Simulation summary

rev-vdW-DF2 gives the reaction CCC(CH₃)CO* + O* → CCC(CH₂)CO* + OH* on the Ru(101̄5) surface (remark: this method missed its lab check) an activation barrier from reactants adsorbed at infinite separation of 1.40 eV. rev-vdW-DF2 gives the reaction CH₃* + O* → CH₂* + OH* on the Ir(211) surface (remark: this method missed its lab check) an activation barrier from reactants adsorbed at infinite separation of 1.49 eV. rev-vdW-DF2 gives the reaction CH₃N(CH₂)CH₂C(CH₂)O* + O* → CH₂N(CH₂)CH₂C(CH₂)O* + OH* on the Cu(111) surface (remark: this method missed its lab check) an activation barrier from reactants adsorbed at infinite separation of 0.66 eV. rev-vdW-DF2 predicts that the reaction MoCl2* + H* → MoCl* + HCl* on Si-terminated tetragonal MoSi2(112) (remark: this method missed its lab check) has an activation barrier from reactants adsorbed at infinite separation of 1.74 eV. r²SCAN+rVV10//rev-vdW-DF2 predicts that the reaction RhF6* + AlCl2* → RhF5* + AlCl2F* on Al/Rh-terminated RhAl(110) (remark: the same calculation in rev-vdW-DF2 missed its lab check; only an estimate, as no saddle converged; the top lies below the separated reactants or products) has an activation barrier from reactants adsorbed at infinite separation of -1.39 eV. rev-vdW-DF2 predicts that the reaction Rh(Me-amd)(CO)2* + O* → Rh(CO)2* + CH3NC(CH3)(O)NCH3* on Rh(111) (Me-amd: N,N'-dimethylacetamidinate) (remark: this method missed its lab check; only an estimate, as no saddle converged) has an activation barrier from reactants adsorbed at infinite separation of 1.81 eV. optB88-vdW//rev-vdW-DF2 predicts that Nb(CH₃O)_ads + H_ads -> Nb_ads + CH₃OH_ads on NbSi₂(101̄2) (Si-terminated) (remark: the same calculation in rev-vdW-DF2 missed its lab check; a much lower path may exist) has an activation barrier from reactants adsorbed at infinite separation of 2.47 eV. r²SCAN+rVV10//rev-vdW-DF2 gives the reaction Ta(N(CH3)2)2N* + H* → Ta(N(CH3)2)N* + HN(CH3)2* on N-terminated ε-TaN(10-11) (remark: the same calculation in rev-vdW-DF2 missed its lab check; the saddle is only one stage's, and another may be higher; DFT didn't follow the whole path) an activation barrier from reactants adsorbed at infinite separation of 2.39 eV. optB88-vdW//rev-vdW-DF2 gives the reaction TaCl5* + Al* → TaCl4* + AlCl* on Al-terminated Al3Ta(110) (remark: the same calculation in rev-vdW-DF2 missed its lab check; a lower path, on which other bonds change too, may exist) an activation barrier from reactants adsorbed at infinite separation of 0.81 eV. rev-vdW-DF2 predicts that the reaction Ti(CH₃)Cl₂* + AlH₃Cl* → TiH(CH₃)Cl₂* + AlH₂Cl* on the Al-terminated Al₃Ti(110) surface (remark: this method missed its lab check) has an activation barrier from reactants adsorbed at infinite separation of 0.28 eV. optB88-vdW//rev-vdW-DF2 predicts that the formation of AlCl* and NiCl* from NiCl₂* and Al* on the Al/Ni-terminated NiAl (110) facet (remark: the same calculation in rev-vdW-DF2 missed its lab check; a lower minimum lies just before the saddle) has an activation barrier from reactants adsorbed at infinite separation of 0.10 eV. RPBE//rev-vdW-DF2 gives the reaction Ti(N(CH3)2)* + H* → Ti* + HN(CH3)2* on Si-terminated TiSi(210) (axes b < c < a) (remark: the saddle is only one stage's, and another may be higher; DFT didn't follow the whole path) an activation barrier from reactants adsorbed at infinite separation of 1.47 eV.